First-principles data

In₃MgPt₄Sr₂ in P4̄m2 was studied in r2SCAN meta-GGA, where its hyperbolic window width equals 0.00 eV and its interband ε_2 averaged over 800–2500 nm equals 39.
CuNi₃Y₃ in Cmcm was studied in r2SCAN meta-GGA, where its hyperbolic window width equals 0.00 eV and its interband ε_2 averaged over 800–2500 nm equals 41.
Ca6In5Ge in Cmmm was studied in r2SCAN meta-GGA, where its hyperbolic window width equals 0.00 eV and its interband ε_2 averaged over 800–2500 nm equals 36.
AuPtSn₂ in Pmmn was studied in r2SCAN meta-GGA, where its hyperbolic window width equals 0.00 eV and its interband ε_2 averaged over 800–2500 nm equals 35.
Cu₂GaPd in P4/mmm was studied in r2SCAN meta-GGA, where its hyperbolic window width equals 0.00 eV and its interband ε_2 averaged over 800–2500 nm equals 27.
Within r2SCAN meta-GGA, CPTh₂ in R3̄m is found to have a hyperbolic window width of 0.00 eV and an interband ε_2 averaged over 800–2500 nm of 9.9.
Ga₃RhY₃ in C2/m was studied in r2SCAN meta-GGA, where its hyperbolic window width equals 0.00 eV and its interband ε_2 averaged over 800–2500 nm equals 33.
Within r2SCAN meta-GGA, Ge₂Hf₆Ni in P6̄2m is found to have a hyperbolic window width of 0.00 eV and an interband ε_2 averaged over 800–2500 nm of 32.
Within r2SCAN+rVV10, SrRhSb2 in Cmcm is found to have a hyperbolic window width of 0.00 eV and an interband ε_2 averaged over 800–2500 nm of 27.
Ca2GaGe3 in Fmmm was studied in r2SCAN meta-GGA, where its hyperbolic window width equals 0.00 eV and its interband ε_2 averaged over 800–2500 nm equals 25.
Within r2SCAN meta-GGA, Ga₂MgNiRh₄ in P4/mmm is found to have a hyperbolic window width of 0.00 eV and an interband ε_2 averaged over 800–2500 nm of 34.
Zr4SiC2P in P-6m2 was studied in r2SCAN meta-GGA, where its hyperbolic window width equals 0.06 eV and its interband ε_2 averaged over 800–2500 nm equals 27.
Within r2SCAN meta-GGA, Ca₂In₃Sc in Cmmm is found to have a hyperbolic window width of 0.00 eV and an interband ε_2 averaged over 800–2500 nm of 23.
Bi₆CaPd₆ in Immm was studied in r2SCAN meta-GGA, where its hyperbolic window width equals 0.00 eV and its interband ε_2 averaged over 800–2500 nm equals 43.
NiSiZn in Pnma was studied in r2SCAN meta-GGA, where its hyperbolic window width equals 0.00 eV and its interband ε_2 averaged over 800–2500 nm equals 43.
Au₆Ca₅Mg in Immm was studied in r2SCAN meta-GGA, where its hyperbolic window width equals 0.00 eV and its interband ε_2 averaged over 800–2500 nm equals 24.
Within r2SCAN meta-GGA, Mg2AgAl3 in R-3m is found to have a hyperbolic window width of 0.00 eV and an interband ε_2 averaged over 800–2500 nm of 69.
BaGe₂NiRh in I4̄m2 was studied in r2SCAN meta-GGA, where its hyperbolic window width equals 0.00 eV and its interband ε_2 averaged over 800–2500 nm equals 25.
Y5P4Se in Immm was studied in r2SCAN meta-GGA, where its hyperbolic window width equals 0.00 eV and its interband ε_2 averaged over 800–2500 nm equals 2.2.
Within r2SCAN meta-GGA, La₂Ni₅Zn₅ in Pmmm is found to have a hyperbolic window width of 0.00 eV and an interband ε_2 averaged over 800–2500 nm of 39.
CaMgY₂ in P4/mmm was studied in r2SCAN meta-GGA, where its hyperbolic window width equals 0.00 eV and its interband ε_2 averaged over 800–2500 nm equals 36.
Within r2SCAN meta-GGA, Ga₃Mg₃Rh₂ in Cmcm is found to have a hyperbolic window width of 0.00 eV and an interband ε_2 averaged over 800–2500 nm of 46.
Au₄NbTi in P4/mmm was studied in r2SCAN meta-GGA, where its hyperbolic window width equals 0.00 eV and its interband ε_2 averaged over 800–2500 nm equals 31.
Cu₃RhY₃ in C2/m was studied in r2SCAN meta-GGA, where its hyperbolic window width equals 0.00 eV and its interband ε_2 averaged over 800–2500 nm equals 37.
Cu₄InSn₃Sr₂ in P4̄m2 was studied in r2SCAN meta-GGA, where its hyperbolic window width equals 0.00 eV and its interband ε_2 averaged over 800–2500 nm equals 24.
Y2TiPt3Al4 in P-4m2 was studied in r2SCAN meta-GGA, where its hyperbolic window width equals 0.00 eV and its interband ε_2 averaged over 800–2500 nm equals 37.
IrPtRhY₃Zn₃ in P6̄ was studied in r2SCAN meta-GGA, where its hyperbolic window width equals 0.00 eV and its interband ε_2 averaged over 800–2500 nm equals 43.
Within r2SCAN+rVV10, lanthanum diiodide in I4/mmm is found to have a hyperbolic window width of 0.38 eV and an interband ε_2 averaged over 800–2500 nm of 4.1.
Ag₂Al₂Ga₄Mg₃ in P3̄m1 was studied in r2SCAN meta-GGA, where its hyperbolic window width equals 0.00 eV and its interband ε_2 averaged over 800–2500 nm equals 41.
Within r2SCAN meta-GGA, NiIr in P-6m2 is found to have a hyperbolic window width of 0.00 eV and an interband ε_2 averaged over 800–2500 nm of 56.
Within r2SCAN meta-GGA, SrPt3In3 in P63/m is found to have a hyperbolic window width of 0.00 eV and an interband ε_2 averaged over 800–2500 nm of 48.
BaInPd₂Sb in P4/nmm was studied in r2SCAN+rVV10, where its hyperbolic window width equals 0.00 eV and its interband ε_2 averaged over 800–2500 nm equals 37.